Crystal, Space group, System, Theory, Remark, Result
molybdenum disulfide, P6_3/mmc, Ta_Mo, DD-RSH-CAM, "The perfect crystal gains by a distortion that a defect or a carrier set off in another calculation, so it is probably unstable at 0 K, and these numbers are for the undistorted form", acceptor ionization energy (0/1-) 0.52 eV; (0/1-) level's depth below the conduction band minimum 1.31 eV
BaLa2Sc2O7, P42/mnm, interstitial H, r2SCAN with HSE06 band edges, -, (1+/1-) level relative to the valence band maximum 3.14 eV; (1+/1-) level's depth below the conduction band minimum 2.19 eV